When N in an interstitial position in cubic In2O3 (charge +1, spin 1, about C1 symmetry, nucleus: In with 5 O at 2.08 to 2.20 Å and 1 N at 2.25 Å, 2.25 Å from the atom with the most spin) is calculated with PBEsol on HSE06 geometries (remark: the isotropic part lacks core polarization), the A_iso(¹¹⁵In) is 59.9 MHz and the anisotropic ¹¹⁵In hyperfine interaction constant b (A∥ = a + 2b) is 10.8 MHz.